Calculated properties

A Zn atom (bonded to 4 O; 3.24 Å from the defect) at interstitial H (charge +1; as a hydroxyl; nearest metals Zn at 2.5 Å, In at 2.6 Å, Zn at 2.6 Å, Ga at 2.7 Å and Zn at 2.9 Å) in InGaZnO4 (amorphous, low density, 5.53 g/cm³) was studied in r2SCAN meta-GGA (remark: such values missed their lab check; a learned potential made the glass; the structure isn't a minimum in HSE06; includes a lasting rearrangement of the glass), where its ⁶⁷Zn quadrupole coupling constant (C_Q) equals 20.2 MHz and its ηQ equals 0.52.
The reaction Mo(CO)6 → Mo(CO)5* + CO at a full inhibitor layer of butanoic acid (bound by nPrCOOH + OH* → C4H7O2* + H2O; 3.4 per nm²), less one molecule per cell, on OH-terminated amorphous SiO2 (4.1 OH nm⁻²) (1.45 nm² cell, gas at 10 Pa) was studied in transition-state theory on r2SCAN+rVV10 (remark: not checked against measurements; one patch of a glass that a learned potential made; the slab has a lower form; with estimated vibrations), where its log10(r_net / s⁻¹) per site at 150 °C, competing reactions neglected equals -8.3, its log10(r_net / s⁻¹) per site at 250 °C, competing reactions neglected equals -6.8 and its log10(r_net / s⁻¹) per site at 350 °C, competing reactions neglected equals -5.7.